DFT results

monoclinic HfO2(001) hydroxylated to 7.6 bridged OH groups/nm², C atom (in C6H16HfN2; bonded to 2 H, N and C; one of 2 alike) of the adsorbed product of the step O-H* + O-Hf(NEtMe)3* → (O)2Hf(NEtMe)2* + HNEtMe (earlier: Hf(NEtMe)4 binds at O-H and loses NEtMe as HNEtMe), surface concentration Γ = 0.95 nm⁻² by HSE06 ΔSCF on r2SCAN+rVV10 geometries (remark: not checked against measurements; the product may have lower forms) => C 1s chemical shift referenced to the carbon atom bonded to 2 H, N and C in the free tetrakis(ethylmethylamido)hafnium molecule -0.06 eV
abstraction reaction RhCl3 + CH3 → RhCl2 + CH3Cl in the gas phase by r2SCAN-D4//ωB97X-D3(BJ) (remark: the same calculation in ωB97M-V missed its lab check on transition metals' reaction enthalpies; a ground state's spin is unsure) => ΔH_r(T = 298 K) -112.6 kJ mol⁻¹
amorphous SiO2 with a methylated surface, used as a model of SiOCH, having 2.8 Si-CH3 and 1.4 OH per square nanometer, reaction O-H* + GeH4 → O-GeH3* + H2, surface cell area 1.45 nm², p = 10 Pa by transition-state theory on ωB97M-V//r2SCAN+rVV10 (remark: r2SCAN+rVV10 missed its lab check on sticking probabilities; one patch of a glass that a learned potential made; the slab may have a lower form) => log10 of the site-normalized net reaction rate in s⁻¹ at 150 °C, with competing channels neglected -20.3, log10 of the site-normalized net reaction rate in s⁻¹ at 250 °C, with competing channels neglected -16.1, log10 of the site-normalized net reaction rate in s⁻¹ at 350 °C, with competing channels neglected -13.2, log10 of the site-normalized net reaction rate in s⁻¹ at 450 °C, with competing channels neglected -11.1
the gas-phase dissociative ionization e⁻ + CF3CH2OH → OCH2CF3⁺ (rearranged) + H + 2 e⁻, parent molecule: 2,2,2-trifluoroethanol by PBE0-D3(BJ)//ωB97X-D3(BJ) => minimum energy thermochemically required for the reaction at 0 K 12.26 eV